Simulation summary

According to r2SCAN+rVV10, orthorhombic Ag1 Al3 Sb2 Te2 (space group Pmc2_1, no. 26) (temperature: 300) has a lattice thermal conductivity along the most conductive direction at room temperature (BTE, r2SCAN) of 4.10 W/(m K), an average lattice thermal conductivity κL at room temperature without isotope scattering (Boltzmann transport equation, r2SCAN) of 2.62 W/(m K), a relative weight of four-phonon processes in the scattering of heat-conducting phonons at room temperature (r2SCAN Boltzmann transport) of 22.8 %, a MFP below which phonons contribute 50% of κ_lat at room temperature (r²SCAN, BTE) of 23.7 nm, a κph,a (300 K, r2SCAN BTE) of 4.10 W/(m K) and a component of the lattice thermal conductivity tensor along b at room temperature (DFT-r2SCAN, BTE) of 0.93 W/(m K).
According to DFT (r2SCAN), trigonal Mg1 N2 Zn2 (space group P-3m1, no. 164) has a lattice thermal conductivity along the most conductive direction at room temperature (BTE, r2SCAN) of 3.77 W/(m K).
According to r2SCAN+rVV10, rhombohedral As1 Ga3 Se3 (space group R3m, no. 160) (temperature: 300) has a lattice thermal conductivity along the most conductive direction at room temperature (BTE, r2SCAN) of 10.66 W/(m K), an average lattice thermal conductivity κL at room temperature without isotope scattering (Boltzmann transport equation, r2SCAN) of 10.24 W/(m K), a relative weight of four-phonon processes in the scattering of heat-conducting phonons at room temperature (r2SCAN Boltzmann transport) of 6.2 %, a MFP below which phonons contribute 50% of κ_lat at room temperature (r²SCAN, BTE) of 75.6 nm, a κph,a (300 K, r2SCAN BTE) of 9.56 W/(m K) and a component of the lattice thermal conductivity tensor along b at room temperature (DFT-r2SCAN, BTE) of 9.56 W/(m K).
According to DFT (r2SCAN), chalcopyrite BeGeN2 (temperature: 300) has a lattice thermal conductivity along the most conductive direction at room temperature (BTE, r2SCAN) of 88.27 W/(m K), an average lattice thermal conductivity κL at room temperature without isotope scattering (Boltzmann transport equation, r2SCAN) of 95.31 W/(m K), a relative weight of four-phonon processes in the scattering of heat-conducting phonons at room temperature (r2SCAN Boltzmann transport) of 1.2 %, a MFP below which phonons contribute 50% of κ_lat at room temperature (r²SCAN, BTE) of 256.9 nm, a κph,a (300 K, r2SCAN BTE) of 74.20 W/(m K) and a component of the lattice thermal conductivity tensor along b at room temperature (DFT-r2SCAN, BTE) of 74.20 W/(m K).